{"formula": "GdPdSb", "sg": "P63mc", "xc": "r2SCAN meta-GGA", "shear modulus [GPa]": 43.2, "Young's modulus [GPa]": 112, "Poisson ratio": 0.30, "density [g/cm³]": 9.32, "hydrostatic bulk modulus [GPa]": 89.7, "universal anisotropy index": 0.29}
{"formula": "CrRh5", "sg": "Cmmm", "xc": "r2SCAN meta-GGA", "shear modulus [GPa]": 152, "Young's modulus [GPa]": 376, "Poisson ratio": 0.24, "density [g/cm³]": 11.5, "hydrostatic bulk modulus [GPa]": 241, "universal anisotropy index": 0.37}
{"formula": "BaCo3V2O8(OH)2", "sg": "R-3m", "xc": "r2SCAN+U", "shear modulus [GPa]": 37.6, "Young's modulus [GPa]": 99.8, "Poisson ratio": 0.33, "density [g/cm³]": 4.51, "hydrostatic bulk modulus [GPa]": 95.9, "universal anisotropy index": 0.35}
{"formula": "NiCoO3", "sg": "P-1", "xc": "r2SCAN+U", "shear modulus [GPa]": 108, "Young's modulus [GPa]": 276, "Poisson ratio": 0.28, "density [g/cm³]": 6.02, "hydrostatic bulk modulus [GPa]": 206, "universal anisotropy index": 0.05}
{"formula": "Tm6UO12", "sg": "R-3", "xc": "r2SCAN meta-GGA", "shear modulus [GPa]": 66.3, "Young's modulus [GPa]": 175, "Poisson ratio": 0.32, "density [g/cm³]": 9.44, "hydrostatic bulk modulus [GPa]": 158, "universal anisotropy index": 0.68}
{"formula": "Ba4RhCu", "sg": "P2/m", "xc": "r2SCAN+rVV10", "shear modulus [GPa]": 5.8, "Young's modulus [GPa]": 15.1, "Poisson ratio": 0.30, "density [g/cm³]": 4.56, "hydrostatic bulk modulus [GPa]": 11.5, "universal anisotropy index": 1.0}
{"formula": "HfFeRuGe", "sg": "F-43m", "xc": "r2SCAN meta-GGA", "shear modulus [GPa]": 110, "Young's modulus [GPa]": 283, "Poisson ratio": 0.29, "density [g/cm³]": 12, "hydrostatic bulk modulus [GPa]": 220, "universal anisotropy index": 0.02}
{"formula": "Sc5Cu4Ag", "sg": "P4/mmm", "xc": "r2SCAN meta-GGA", "shear modulus [GPa]": 42.7, "Young's modulus [GPa]": 111, "Poisson ratio": 0.30, "density [g/cm³]": 5.56, "hydrostatic bulk modulus [GPa]": 94.6, "universal anisotropy index": 0.22}
{"formula": "Au8ZnGa2", "sg": "P-1", "xc": "r2SCAN meta-GGA", "shear modulus [GPa]": 22.5, "Young's modulus [GPa]": 63.6, "Poisson ratio": 0.41, "density [g/cm³]": 15.5, "hydrostatic bulk modulus [GPa]": 119, "universal anisotropy index": 2.2}
{"formula": "SrCa3Cu", "sg": "P21/m", "xc": "r2SCAN meta-GGA", "shear modulus [GPa]": 6.7, "Young's modulus [GPa]": 17.6, "Poisson ratio": 0.32, "density [g/cm³]": 2.32, "hydrostatic bulk modulus [GPa]": 15.8, "universal anisotropy index": 2.0}
{"formula": "Co3Al4", "sg": "R-3m", "xc": "r2SCAN meta-GGA", "shear modulus [GPa]": 81.2, "Young's modulus [GPa]": 205, "Poisson ratio": 0.26, "density [g/cm³]": 5.50, "hydrostatic bulk modulus [GPa]": 145, "universal anisotropy index": 2.2}
{"formula": "C7H11NO8Sr", "sg": "P-1", "xc": "r2SCAN+rVV10", "shear modulus [GPa]": 12.9, "Young's modulus [GPa]": 34.2, "Poisson ratio": 0.32, "density [g/cm³]": 2.12, "hydrostatic bulk modulus [GPa]": 27.5, "universal anisotropy index": 5.7}